Simulation summary

The recoil ejection of Cl from the surface of α-Al2O3(0001), initially bare, with O replaced by 2 Cl at 2.9 per nm² (one trajectory with 7.816 eV imparted along the outward normal to Cl lying 0.24 Å below the uppermost atom and held to the surface by 2 Cl-Al bonds, 1.37 nm² surface cell at 0 K) was studied in r2SCAN molecular dynamics (remark: the fragment may still share charge with the slab where its flight was stopped), where its potential energy change ΔV at 8.36 fs along the trajectory equals 1.00 eV, its potential energy change ΔV at 17.72 fs along the trajectory equals 2.50 eV, its potential energy change ΔV at 26.6 fs along the trajectory equals 3.56 eV, its potential energy change ΔV at 38.8 fs along the trajectory equals 4.48 eV, its potential energy change ΔV at 52.81 fs along the trajectory equals 5.01 eV and its potential energy change ΔV at 65.7 fs along the trajectory equals 5.40 eV.
Within r2SCAN molecular dynamics, the recoil ejection of S from the surface of initially bare Cu(111), then modified (added S: 13.7 per nm²) (kick along the outward normal to the S atom, which has 4 S-Cu bonds to the surface and is outermost, 0.66 nm² cell at 0 K, one trajectory after a recoil of 7.492 eV) is found to have a potential energy change ΔV at 8.14 fs along the trajectory of 0.87 eV, a potential energy change ΔV at 17.31 fs along the trajectory of 2.77 eV, a potential energy change ΔV at 26.71 fs along the trajectory of 4.31 eV, a potential energy change ΔV at 42.14 fs along the trajectory of 5.40 eV, a potential energy change ΔV at 63.4 fs along the trajectory of 5.73 eV and a potential energy change ΔV at 88.88 fs along the trajectory of 5.93 eV.
One impact of a neutral 15 eV Ar atom on WS2 in the monolayer limit (at normal incidence onto a 0 K slab, trajectory passing 0.49 Å from S at the top and 1.42 Å from W 1.6 Å lower, depths measured from the host's highest atom, positive downward, negative above) was studied in r2SCAN molecular dynamics (remark: one trajectory, not a mean), where its potential energy change ΔV at 69 fs along the trajectory equals 5.45 eV, its potential energy change ΔV at 83.9 fs along the trajectory equals 5.87 eV, its potential energy change ΔV at 96.5 fs along the trajectory equals 6.50 eV, its potential energy change ΔV at 108.7 fs along the trajectory equals 6.33 eV, its potential energy change ΔV at 120.9 fs along the trajectory equals 5.75 eV and its potential energy change ΔV at 162.6 fs along the trajectory equals 2.89 eV.
One impact of a neutral 25 eV Ar atom on α-cristobalite SiO2(101) at 4.9 single silanols nm⁻² after addition of HCl (2.5 nm⁻²) (incident along the normal, on a line that passes 1.64 Å from O 0.3 Å below the top and 1.97 Å from H at the top, slab at 0 K, depths below the host's highest atom, negative above it) was studied in r2SCAN molecular dynamics (remark: the total energy wasn't well conserved; one trajectory, not a mean), where its potential energy change ΔV at 37 fs along the trajectory equals 2.84 eV, its potential energy change ΔV at 43.5 fs along the trajectory equals 4.19 eV, its potential energy change ΔV at 54.8 fs along the trajectory equals 13.55 eV, its potential energy change ΔV at 90.8 fs along the trajectory equals 14.03 eV, its potential energy change ΔV at 165.8 fs along the trajectory equals 11.66 eV and its potential energy change ΔV at 285.8 fs along the trajectory equals 7.37 eV.
Within r2SCAN molecular dynamics, the recoil ejection of S from the surface of initially clean Mo(110) surface with S at a coverage of 10.7 × 10¹⁴ cm⁻² (T = 0 K, cell area A = 0.84 nm², E_recoil = 5.605 eV, outward and ⊥ surface, outermost S bound to 3 substrate Mo atoms, single trajectory) is found to have a potential energy change ΔV at 9.38 fs along the trajectory of 1.26 eV, a potential energy change ΔV at 21.23 fs along the trajectory of 3.08 eV, a potential energy change ΔV at 37.96 fs along the trajectory of 4.31 eV, a potential energy change ΔV at 57.39 fs along the trajectory of 4.81 eV and a potential energy change ΔV at 87.11 fs along the trajectory of 4.96 eV.
One impact of a neutral 25 eV Ne atom on Cl-passivated 2×1 Si(100) surface with each dimer atom capped by a single Cl (normal incidence, b = 1.91 Å and 0.14 Å to Si atoms at 1.2 Å and 2.5 Å below the top respectively, Ts = 0 K, depth counted from the highest atom of the host, positive below) was studied in r2SCAN molecular dynamics (remark: one trajectory, not a mean), where its potential energy change ΔV at 0.8 fs along the trajectory equals 0.00 eV, its potential energy change ΔV at 5 fs along the trajectory equals 0.07 eV, its potential energy change ΔV at 9.3 fs along the trajectory equals 0.25 eV, its potential energy change ΔV at 13.5 fs along the trajectory equals 0.37 eV, its potential energy change ΔV at 17.7 fs along the trajectory equals 0.27 eV and its potential energy change ΔV at 21.9 fs along the trajectory equals 0.34 eV.
Within r2SCAN molecular dynamics, one impact of a neutral 50 eV Ar atom on monoclinic-phase HfO2(-111) without adsorbates (incident 30° off normal, on a line 1.97 Å from O 1.0 Å below the top and 0.48 Å from Hf 1.5 Å below the top, slab at 0 K, depth measured down from the highest host atom, negative above it) (remark: one trajectory, not a mean) is found to have a potential energy change ΔV at 27.9 fs along the trajectory of 35.11 eV, a potential energy change ΔV at 40.9 fs along the trajectory of 4.73 eV, a potential energy change ΔV at 52.3 fs along the trajectory of 9.54 eV, a potential energy change ΔV at 58 fs along the trajectory of 11.38 eV, a potential energy change ΔV at 69.4 fs along the trajectory of 13.84 eV and a potential energy change ΔV at 110.6 fs along the trajectory of 14.56 eV.
Within r2SCAN molecular dynamics, one impact of a neutral 25 eV Kr atom on pristine Ru(0001) (projectile launched perpendicular to the surface, aimed to miss top-layer ruthenium by 0.77 Å and ruthenium 2.0 Å deep by 1.30 Å, 0 K substrate, depths taken from the highest host atom, negative above it) (remark: one trajectory, not a mean) is found to have a potential energy change ΔV at 219.3 fs along the trajectory of 9.89 eV and a potential energy change ΔV at 556.2 fs along the trajectory of 5.02 eV.
Within r2SCAN molecular dynamics, one impact of a neutral 35 eV Ar atom on rearranged form of bare β-Si3N4(0001) (incident along the normal, aimed at a point 0.1 Å from the highest atom, which is N, on a line that passes 0.10 Å from N at the top and 1.47 Å from Si 0.6 Å below the top, slab at 0 K, depths below the host's highest atom, negative above it) (remark: one trajectory, not a mean) is found to have a potential energy change ΔV at 32.8 fs along the trajectory of 14.95 eV, a potential energy change ΔV at 47.2 fs along the trajectory of 14.23 eV, a potential energy change ΔV at 109.6 fs along the trajectory of 20.89 eV, a potential energy change ΔV at 154.6 fs along the trajectory of 14.43 eV, a potential energy change ΔV at 216 fs along the trajectory of 12.37 eV and a potential energy change ΔV at 254.7 fs along the trajectory of 11.10 eV.
Within r2SCAN molecular dynamics, one impact of a neutral 15 eV He atom on pristine W(100) (projectile launched perpendicular to the surface, aimed to miss top-layer tungsten by 1.18 Å and tungsten 1.5 Å deep by 1.37 Å, 0 K substrate, depths taken from the highest host atom, negative above it) (remark: one trajectory, not a mean) is found to have a potential energy change ΔV at 436.4 fs along the trajectory of 10.23 eV.